Calculated properties

CoAl<sub>2</sub> in I4/mmm, #139, (001) surface plane, 16.6-Å-thick slab by PBEsol → work function 3.05 eV
Hf<sub>2</sub>TiC<sub>2</sub>O in I4/mmm, #139, (110) surface plane, 4.5-Å-thick slab by PBEsol → work function 2.81 eV
Hf₆Ta₂TeSSe₁₄, neutral missing Hf atom (site 3 of 4) in a sheet, 24 atoms per supercell by PBEsol → work function 5.70 eV
CoNi<sub>2</sub>Si<sub>6</sub> in Immm, #71, (001) surface plane, 11.4-Å-thick slab by PBEsol → work function 4.91 eV
TiPt<sub>3</sub>, film, in (111) orientation,, around 9 angstroms thick, outermost platinum swapped out for iridium by r²SCAN → work function 5.28 eV
hcp Al, (10-10) surface plane, 4.9-Å-thick slab by PBEsol → work function 4.37 eV; vs measured: Al (α-Al, fcc, Fm-3m): work function = 4.28 eV
MoPt2-type VPt<sub>2</sub>, (001) surface plane, 12.6-Å-thick slab by r²SCAN+rVV10 → work function 5.33 eV
Mo, (001) surface plane, 6.3-Å-thick slab by PBEsol → work function 3.94 eV; vs measured: work function = 4.5 eV (single crystal, (001) face, thermionic emission)
hexagonal MoP, (11-20) surface plane, 11.2-Å-thick slab by PBE → work function 4.55 eV
Mg<sub>3</sub>Zn<sub>2</sub>O<sub>5</sub> in C2/m, #12, (100) surface plane, 17.3-Å-thick slab by TPSS → work function 4.96 eV
MgAl5 in C2/m, (010) surface, 8.8 Å film by r²SCAN → work function 3.67 eV
Fe<sub>2</sub>InSb in P2<sub>1</sub>, #4, (100) surface plane, 10.0-Å-thick slab by PBEsol → work function 4.40 eV
WTiSi2 in P-6m2, (010) surface, 8.9 Å film by PBE → work function 3.84 eV
PtNi<sub>3</sub>, film, in (111) orientation,, around 8 angstroms thick, outermost platinum swapped out for manganese by r²SCAN → work function 5.00 eV
WMoB<sub>4</sub> in R3m, #160, (11-20) surface plane, 4.5-Å-thick slab by PBE → work function 5.06 eV
CoFe in R-3m, #166, (10-10) surface plane, 5.7-Å-thick slab by PBE → work function 3.60 eV